First-principles data

1. EuLaN₃ (Cmcm, orthorhombic): r²SCAN E(lowest non-FM order) − E(FM) 8 meV per magnetic atom
2. InMn₇Ag₇GdF₄₈ (P1, triclinic): r²SCAN+U (remark: the magnetic order is undecided) E(lowest non-FM order) − E(FM) -12 meV per magnetic atom
3. Dy₅MoB₆O₁₈ (P3̄, trigonal): r²SCAN (remark: 4f moments left out) E(lowest non-FM order) − E(FM) -3 meV per magnetic atom
4. HfVO3 (R-3): r²SCAN+U E(lowest non-FM order) − E(FM) -113 meV per magnetic atom
5. Ga₃FeZn₈O₉N₃ (P1, triclinic): r²SCAN (remark: the magnetic order is undecided) E(lowest non-FM order) − E(FM) -1 meV per magnetic atom
6. Fe7Ni16B6 (F-43m): r²SCAN E(lowest non-FM order) − E(FM) 42 meV per magnetic atom
7. Ti₄PdTe₈ (P3̄m1, trigonal): r²SCAN (remark: the magnetic order is undecided) E(lowest non-FM order) − E(FM) -4 meV per magnetic atom
8. IrMo2O6 (P42/mnm): r²SCAN E(lowest non-FM order) − E(FM) 6 meV per magnetic atom
9. IrBa₅O₈ (P1̄, triclinic): r²SCAN E(lowest non-FM order) − E(FM) -12 meV per magnetic atom
10. MoBaO₃ (P4/mmm, tetragonal): r²SCAN+U E(lowest non-FM order) − E(FM) -134 meV per magnetic atom
11. CoCrB₈ (P2/m, monoclinic): r²SCAN (remark: the magnetic order is undecided) E(lowest non-FM order) − E(FM) -19.5 meV per magnetic atom
12. Co₂MnB (Pnma, orthorhombic): r²SCAN E(lowest non-FM order) − E(FM) 130 meV per magnetic atom
13. MoCd7As16 (I222): r²SCAN+rVV10 E(lowest non-FM order) − E(FM) -2.5 meV per magnetic atom
14. Ni₇YAg₂₃KF₄₈ (P1̄, triclinic): r²SCAN+U E(lowest non-FM order) − E(FM) -44.2 meV per magnetic atom